Calculations on a surface Ge atom (bonded to 3 Ge, and to Mg of the adsorbate; 0.3 Å below the adsorbate-free surface's top heavy atom) beside intact adsorbed MgCp2 on bare Ge(100), with buckled dimers (p(2×2)) (coverage 0.78 per nm²) with PBEsol ΔSCF on r2SCAN+rVV10 geometries (remark: its lab check passed, but had no case like this; partly dissociated, with a bond stretched by over 18%; a 3p hole stands in for the 3d one) yield a Ge 3d5/2 binding energy (referenced to the vacuum level of the adsorbate-free surface, calibrated to one measured line) of 33.43 eV and a Ge 3d5/2 core-level shift with respect to the substrate line of -0.39 eV.